DFT results

Calculations on GeF3 [P21/c] with DFT-r2SCAN yield a ΔHf of -2.42 eV per atom.